compound; symmetry; system; theory; remark; result
cubic yttrium oxide; -; Hf–vacancy defect pair (Hf_Y–V_Y), net charge -2, on 6-fold Y (Y–O distance 2.28 Å) and 6-fold Y (Y–O distances 2.25 to 2.33 Å) sites; DFT (r2SCAN); -; net atomic charge from Bader analysis for one Y atom 5.2 Å from the center of the defect 2.19 e
ZrN; Fm-3m; Y on Zr's site; DFT (r2SCAN); -; "QTAIM atomic charge q(Y) 1.80 e; local magnetic moment on Y 0 Bohr magnetons; nearest Y–N separation 2.35 Å"
an extra Y atom in amorphous W36Si14N50; -; relaxed from the largest voids, mean over sites; DFT (r2SCAN); a learned potential made the glass; "atoms-in-molecules (AIM) charge on Y at the saddle of the easiest diffusion jump 1.98 e; volume of the Bader basin of Y at the easiest hop's saddle 14.0 Å^3; magnetic moment of Y at the saddle point of the jump with the lowest migration barrier 0 Bohr magnetons; distance between Y and the closest neighboring atom at the saddle point of the lowest-barrier jump 2.18 Å"